Calculated properties

Calculations on CoAl in Pm-3m (in tension along [111], other stresses relaxed) with DFT-r2SCAN (remark: run without spin, though a magnetic state lies lower at the highest stress) yield a shortest Co–Al bond length at peak stress among bonds present in the unstrained crystal of 2.42 Å, a d_max(Co–Al) at peak stress over pairs that are neighbors at zero strain of 3.05 Å, a shortest interatomic distance d(Co–Co) at the highest stress for pairs that were neighbours before straining of 3 Å, a maximum Co-Co distance at maximum stress among pairs that are neighbors at zero strain of 3.00 Å, a shortest interatomic distance d(Al–Al) at the highest stress for pairs that were neighbours before straining of 3 Å and a maximum Al-Al distance at maximum stress among pairs that are neighbors at zero strain of 3.00 Å.
Calculations on C on the O site complexed with F on the O site (CO–FO) in monoclinic hafnium dioxide in P2₁/c, #14 (most stable geometry for each charge state) with DFT-HSE06 (remark: the supercell may bias an open shell's anisotropy; not checked against measurements) yield a min eig(Pij), elastic dipole tensor, q = +2, EF − E_VBM = 0 (positive for expansion) of -1.1 eV, a middle eigenvalue of the elastic dipole tensor, charge state +2, EF at the valence band maximum (positive for lattice expansion) of 6.8 eV and a largest principal elastic dipole component, q = +2, Fermi level referenced to and set at the VBM (positive sign for lattice dilation) of 9.0 eV.
With transition-state theory with Eckart tunneling on PW6B95-D3(BJ)//ωB97X-D3(BJ), we obtain for AlCl₃ + HCOOH → Al(HCOO)Cl₂ + HCl (gas-phase protonolysis) (remark: the same calculation in ωB97M-V missed its lab check on rates; overstated, as the saddle lies below the reactants) a log10 k at 100 °C (high-pressure limit, k in cm³ molecule⁻¹ s⁻¹) of -10.4, a log10 k at 200 °C (high-pressure limit, k in cm³ molecule⁻¹ s⁻¹) of -11.1, a log10 k at 300 °C (high-pressure limit, k in cm³ molecule⁻¹ s⁻¹) of -11.5 and a log10 k at 400 °C (high-pressure limit, k in cm³ molecule⁻¹ s⁻¹) of -11.8.
With rev-vdW-DF2//r2SCAN+rVV10, we obtain for the reaction SiH3* → SiH2* + H* (decomposition of an adsorbed fragment; the group's H moves to a surface Si atom that is three or more bonds from its site, and its Si atom bonds to a surface Ge atom that is two bonds from its site) at the two atoms of one dimer (Si-SiH3 and Si-H) on otherwise clean Si0.5Ge0.5(001)-2×1, strained to the lattice of Si (−2.0%) (2.36 nm² cell) (remark: not checked against measurements; a state with two lone dangling bonds may have a lower, spin-polarized form; one random arrangement of the alloy; the reference surface relaxed to a lower form) a ΔrE of 0.19 eV.
With DFT-r2SCAN, we obtain for a Zn atom (neighbours O at 1.90, 2.00 and 2.04 Å; H at 1.66 Å; nearest metal Ga at 2.80 Å; 1.66 Å from the defect) at an O vacancy holding one H (charge -1; as H on metal; the missing O was bonded to 1 In and 3 Zn; nearest metals In at 1.6 Å, In at 1.8 Å, Zn at 2.0 Å, Zn at 3.6 Å and In at 3.9 Å) in amorphous InGaZnO₄ generated with a cooling rate of 270 K/ps (remark: such values missed their lab check; a learned potential made the glass; metals trap two of the electrons, and in HSE06 such forms are almost never as stable as charge +1; includes a lasting rearrangement of the glass) a zinc-67 quadrupolar coupling C_Q of -21.2 MHz and an EFG asymmetry parameter η of 0.40.
Calculations on a surface O atom (bonded to Ti, and to Hf of the adsorbate; accepting an H bond from O; 0.2 Å above the adsorbate-free surface's top heavy atom) beside reacted HfCp(NMe2)3 (turned into C11H24HfN3 (with H from the slab, on O)) on hydroxylated anatase TiO₂(001) at a terminal OH coverage of 4.7 nm⁻² (at a coverage of 0.78/nm²) with PBEsol ΔSCF on r2SCAN+rVV10 geometries (remark: its lab check passed, but had no case like this; the real surface's full reconstruction is left out; other products may be lower) yield an EB(O 1s) (adsorbate-free surface E_vac = 0, calibrated to one experimental line) of 535.32 eV and an O 1s chemical shift referenced to the substrate's own O 1s line of -0.37 eV.
Calculations on Si2H6 adsorbed on H/Si(100)-(2×1) at one H per dimer atom (A = 1.18 nm², P = 10 Pa) with transition-state theory on ωB97M-V//r2SCAN+rVV10 (remark: not checked against measurements) yield a log10 θeq of the intact molecule at 250 °C, neglecting reactions of -7.4.
With DD-RSH-CAM, we obtain for B on Y's site in YAG (Y3Al5O12) in Ia-3d a closest boron–oxygen distance, charge state +4 of 1.39 Å, an off-center distance of the B dopant, charge state +4 of 1.24 Å, a closest boron–oxygen distance, charge state +3 of 1.48 Å, an off-center distance of the B dopant, charge state +3 of 1.02 Å, a closest boron–oxygen distance, charge state +1 of 1.37 Å and an off-center distance of the B dopant, charge state +1 of 1.59 Å.